Crystal & Symmetry & Case & Functional & Remark & Result \\
\hline
Ti3TaAl2C2 (titanium tantalum aluminum carbide) & P3m1, trigonal & (11-20) face, 6.1 Å film & r2SCAN meta-GGA & - & electronic DOS in a window of about ±0.2 eV centered on the Fermi energy 0.554 states/eV per atom \\
YFeB (yttrium iron boride) & P4/nmm, tetragonal & (100) face, 5.3 Å film & DFT (PBEsol) & - & electronic DOS in a window of about ±0.2 eV centered on the Fermi energy 0.702 states/eV per atom; largest local magnetic moment (spin contribution) 0.009 μ_B; spin polarisation near the Fermi level 0.04 % \\
AuSn4Sb2 & C2/m & (100) surface, 11.9 Å film & MVS & doubtful & electronic DOS in a window of about ±0.2 eV centered on the Fermi energy 0.389 states/eV per atom \\
CaPtAl2 intermetallic & R3m, rhombohedral & (11-20) face, 4.3 Å film & r2SCAN+SOC & doubtful & electronic DOS in a window of about ±0.2 eV centered on the Fermi energy 0.448 states/eV per atom \\
UPtGe (uranium platinum germanide) & Imm2, orthorhombic & - & r2SCAN meta-GGA & - & electronic DOS in a window of about ±0.2 eV centered on the Fermi energy 0.860 states/eV per atom; spin polarisation near the Fermi level 39.23 %; largest local magnetic moment (spin contribution) 2.269 μ_B \\
YCu3P2 (yttrium copper phosphide) & P-3m1, trigonal & (11-20) face, 7.9 Å film & optPBE-vdW & - & electronic DOS in a window of about ±0.2 eV centered on the Fermi energy 0.119 states/eV per atom \\
Ga2AsSb & P2_1, monoclinic & - & r2SCAN meta-GGA & - & electronic DOS in a window of about ±0.2 eV centered on the Fermi energy 0.362 states/eV per atom \\
VNiGa & P63/mmc & (11-20) surface, 4.1 Å film & HSE06 hybrid DFT & - & electronic DOS in a window of about ±0.2 eV centered on the Fermi energy 0.745 states/eV per atom \\
Sc2NiAs (scandium nickel arsenide) & Amm2, orthorhombic & (010) face, 7.3 Å film & BEEF-vdW & - & electronic DOS in a window of about ±0.2 eV centered on the Fermi energy 0.795 states/eV per atom \\
BaLaAu4 intermetallic & P6/mmm, hexagonal & - & r2SCAN+SOC & - & electronic DOS in a window of about ±0.2 eV centered on the Fermi energy 0.576 states/eV per atom \\
HfCo4Ge6 (hafnium cobalt germanide) & I-42m, tetragonal & (001) face, 4.3 Å film & r2SCAN meta-GGA & - & electronic DOS in a window of about ±0.2 eV centered on the Fermi energy 0.566 states/eV per atom \\
W2Mo & I4/mmm & - & DFT-LDA & - & electronic DOS in a window of about ±0.2 eV centered on the Fermi energy 0.521 states/eV per atom; average Fermi velocity 7.198 10⁵ m/s \\
CuZnBi intermetallic & Cmcm, orthorhombic & two-dimensional (2D) nanosheet, 1 layer & PBEsol+D3(BJ) & - & electronic DOS in a window of about ±0.2 eV centered on the Fermi energy 0.252 states/eV per atom \\
ZrRuRhGa intermetallic & F-43m, cubic & (110) face, 11.0 Å film & rVV10 & - & electronic DOS in a window of about ±0.2 eV centered on the Fermi energy 0.510 states/eV per atom \\
MgScHfFe intermetallic & P4mm, tetragonal & (110) face, 8.6 Å film & mTASK & - & electronic DOS in a window of about ±0.2 eV centered on the Fermi energy 0.550 states/eV per atom \\
ZrIn2 intermetallic & - & thin film exposing the (001) face, about 14 Å thick, with Sn for the outermost In & r2SCAN meta-GGA & - & electronic DOS in a window of about ±0.2 eV centered on the Fermi energy 0.457 states/eV per atom \\
Mo3Co3Al2 & R32 & (10-10) surface, 10.0 Å film & SOGGA & - & electronic DOS in a window of about ±0.2 eV centered on the Fermi energy 0.999 states/eV per atom \\
W2RuNi & - & (100) film, about 8 Å thick ({110} on the underlying tetragonal axes), with Rh for the outermost Ni & r2SCAN meta-GGA & - & electronic DOS in a window of about ±0.2 eV centered on the Fermi energy 0.945 states/eV per atom \\
Y3PdZn2 intermetallic & P4/mmm, tetragonal & - & HSE06 hybrid DFT & - & electronic DOS in a window of about ±0.2 eV centered on the Fermi energy 0.537 states/eV per atom \\
Ba2Cu3O5 (barium copper oxide) & Immm, orthorhombic & (010) face, 3.9 Å film & HSE06 hybrid DFT & - & electronic DOS in a window of about ±0.2 eV centered on the Fermi energy 0.171 states/eV per atom \\
PtSbAs & P2_1/c, monoclinic & (001) face, 6.3 Å film & DFT (PBEsol) & - & electronic DOS in a window of about ±0.2 eV centered on the Fermi energy 0.442 states/eV per atom \\
CoPt3Ni2 & C2/m & - & DFT-LDA & - & electronic DOS in a window of about ±0.2 eV centered on the Fermi energy 1.423 states/eV per atom; spin polarisation near the Fermi level -59.24 %; largest local magnetic moment (spin contribution) 1.764 μ_B \\
PtNi2Cu5 & I4/mmm & (100) surface, 3.6 Å film & r2SCAN meta-GGA & - & electronic DOS in a window of about ±0.2 eV centered on the Fermi energy 0.697 states/eV per atom; spin polarisation near the Fermi level -55.64 %; largest local magnetic moment (spin contribution) 0.813 μ_B \\
Pd6Ag2B (palladium silver boride) & Fm-3m, cubic & (111) face, 18.5 Å film & MGGAC & doubtful & electronic DOS in a window of about ±0.2 eV centered on the Fermi energy 0.386 states/eV per atom \\